Calculated properties

Within RPBE, the fluorite CoSi$_{2}$ Σ11 (113)[1$\bar{1}$0] symmetric tilt boundary with Ag replacing Co (boundary loaded with 1.07 solute atoms per nm²) (remark: not checked against measurements) is found to have a segregation energy from the same sort of site in bulk CoSi2 (negative if bound) (most stable site) of -0.79 eV.